First-principles data

wurtzite InN [P63mc], P on In's site by HSE06 + a hydrogenic model with r2SCAN's band mass (remark: an unsure finite-size correction; this method missed its lab check) -> (+/2+) level relative to the valence band maximum 0.66 eV, (+/2+) level's depth below the conduction band minimum 0.02 eV, (0/+) level relative to the valence band maximum 0.68 eV, (0/+) level's depth below the conduction band minimum 0.00 eV
diamond-cubic germanium [Fd-3m], O-N pair (O_{i}–N_{Ge}), most favourable atomic arrangement for each defect charge by r²SCAN -> (-/0) level relative to the valence band maximum 0.16 eV, rate of change with pressure of ET − EV for the (0/-1) level -3 meV/GPa, ∂(E_CBM − ε(0/-1))/∂P 49 meV/GPa
2H-molybdenum(IV) telluride, As substituting for Mo by r2SCAN+rVV10 with HSE06 band edges (remark: a charge may not be stable; this method missed its lab check) -> (2-/-) level relative to the valence band maximum 1.09 eV, (2-/-) level's depth below the conduction band minimum 0.10 eV
HfSiO4 (hafnium(IV) silicate) [I4_1/amd], vacancy-F pair (V_{O}–F_{O}), most favourable atomic arrangement for each defect charge by HSE (remark: its two charges lie on unlike sites or axes; not checked against measurements) -> (-/+) level relative to the valence band maximum 5.62 eV, rate of change with pressure of ET − EV for the (+1/-1) level 9 meV/GPa, ∂(E_CBM − ε(+1/-1))/∂P 16 meV/GPa
monoclinic hafnium(IV) oxide, Al substituting for Hf by HSE (remark: the host's gap may be too narrow; not checked against measurements) -> (-/+) level relative to the valence band maximum 1.15 eV, (-/+) level's depth below the conduction band minimum 4.53 eV
Mo_Se–V_Se complex with both defects in the same Se plane of free-standing monolayer 2H-MoSe2 by r2SCAN+rVV10 with spin–orbit coupling (remark: such values missed their lab check) -> (0/+) level relative to the valence band maximum 0.15 eV, (0/+) level's depth below the conduction band minimum 1.31 eV, CTL (+1/0) w.r.t. vacuum -5.33 eV, (-/0) level relative to the valence band maximum 1.14 eV, (-/0) level's depth below the conduction band minimum 0.32 eV, CTL (0/-1) w.r.t. vacuum -4.34 eV
diamond cubic Si [Fd-3m], Rh on Si's site by G0W0@r2SCAN + r2SCAN relaxation energies (remark: not converged with the cell's size; less sure for a partly filled d or f shell; a charge may not be stable; not checked against measurements) -> (-/0) level relative to the valence band maximum 1.18 eV [lab value: Si (Fd-3m): defect level below the conduction band 0.32 eV (single crystal, for Rh, acceptor, substitutional, quenched sample)]
interstitial oxygen in amorphous indium gallium zinc oxide (In:Ga:Zn = 2:1:1), site hosting a peroxo group at defect charge 0, one O bound to two In (2.25, 2.34 Å) and the other to three In (2.23, 2.29, 2.30 Å) by r²SCAN (remark: a learned potential made the glass; not checked against measurements, and a related check on crystals missed; one site in one model) -> (2-/0) level relative to the valence band maximum 0.49 eV